Calculated properties

Compound & Case & Functional & Remark & Result \\
\hline
Si- and Ce-codoped o-HfO$_2$ (Pca2₁), Si at 3.12% and Ce at 3.12% of the cation sublattice & stress-free, one quasi-random Hf30SiCeO64 cell, single domain, axis 1 the long one and 3 along the polarization as counted from fluorite & DFT (LDA) & not checked against measurements & thin-film piezoelectric coefficient d33,f along c, substrate-clamped -4.05 pm/V \\
Al- and P-codoped o-Hf$_{0.5}$Zr$_{0.5}$O$_2$ (Pca2₁), Al at 3.12% and P at 3.12% of the cation sublattice & stress-free, one quasi-random Hf15Zr15AlPO64 cell, single domain, axis 1 the long one and 3 along the polarization as counted from fluorite & r²SCAN+rVV10 & not checked against measurements & thin-film piezoelectric coefficient d33,f along c, substrate-clamped -3.77 pm/V \\
ZrO$_2$ (polar orthorhombic Pca2₁) doped with Sc on 12.5% of the cation sublattice and charge-balanced by vacancies on 3.12% of O sites & (001) film at -2% biaxial strain, one quasi-random Zr28Sc4O62 cell, single domain, axis 1 the long one and 3 along the polarization as counted from fluorite & DFT (PBEsol) & not checked against measurements; the polar phase is strongly distorted & effective d$_{33}$ of a film clamped by its substrate, along the film normal 6.06 pm/V \\